Computed values

Formula & Symmetry & Functional & Volume [Å³/atom] \\
\hline
Ba3CaGeN4 & P-1 & r²SCAN & 20.3 \\
gadolinium ruthenium oxide Gd2RuO5 & C2/c & r²SCAN & 13.2 \\